Simulation summary

With BEEF-vdW on rev-vdW-DF2 geometries, we obtain for an ordered monolayer of the phosphonic acid C18H39O3P (R-PO(OH)2 → RPO3* + H2, R = octadecyl) on bare Cu(111) (3.64 molecules per nm², 1 per cell) (remark: not checked against measurements) an average reaction energy per adsorbate (uncoated surface and gas as reference, negative = favourable) of -0.96 eV and a work function of the bare surface of 4.98 eV.